We ran rSCAN on tetragonal Ti$_{2}$IrRhSb$_{2}$ in P$\bar{4}$m2 (remark: doubtful: it includes the strain energy of another functional's geometry) and found that its ΔE$_{mix}$ vs. F$\bar{4}$3m TiRhSb and F$\bar{4}$3m TiIrSb is 0.346 meV/atom.